DFT results

formula; space group; system; theory; remark; result
MnFeCo(11-20); P3m1; 4.8 Å thick layer; DFT (LDA); doubtful; "mean distance to the closest neighbouring atom 2.259 angstrom; film thickness measured between the outermost atomic centers 3.297 angstrom; minimum nearest-neighbour distance 2.249 angstrom"
Ti3Se4(0001); P63/m; 7.1 Å thick layer; SevenNet-l3i5 (machine-learned potential); -; surface energy γ 0.7 J/m2
Li3Bi(0001); P63/mmc; 16.9 Å thick layer; DFT-PBEsol; -; "mean distance to the closest neighbouring atom 2.732 angstrom; film thickness measured between the outermost atomic centers 15.15 angstrom; minimum nearest-neighbour distance 2.644 angstrom"
Si7Ge; P-43m; -; DFT-PBE; -; "theoretical density 2.689 g/cm^3; mean distance to the closest neighbouring atom 2.377 angstrom; lattice constant a 5.499 angstrom; mean interatomic distance between germanium and its 4 nearest neighbouring atoms 2.409 angstrom; mean interatomic distance between silicon and its 4 nearest neighbouring atoms 2.377 angstrom"